First-principles data

compound  system  theory  remark  adsorption-induced deformation energy of the surface [eV]  E_def(adsorbate) [eV]  interaction energy between the distorted adsorbate and distorted surface [eV]  nonlocal dispersion component of E_ads [eV]
GaMe3 adsorbed on hydroxylated monoclinic ZrO2(-111), with 4.5 bridging OH per nm²  molecular adsorption, coverage 0.75 nm⁻²  r²SCAN+rVV10  a bond of the surface opens  0.39  0.32  -2.08  -0.38
AlMe2(OiPr) adsorbed on Si0.5Ge0.5(100)-(2×1), with one Cl on each dimer atom  coverage 0.82 per nm², intact  r²SCAN+rVV10  one random arrangement of the alloy; at best metastable, as a reacted form is lower in r2SCAN+rVV10  0.01  0.06  -0.58  -0.34
EtOH adsorbed on Si(100)-(2×1), with one Cl on each dimer atom  molecular adsorption, coverage 0.85 nm⁻²  r²SCAN+rVV10  -  0.00  0.00  -0.25  -0.15
pyridine adsorbed on a free monolayer of WS2  coverage 0.72 per nm², intact  r²SCAN+rVV10  -  0.00  0.00  -0.47  -0.33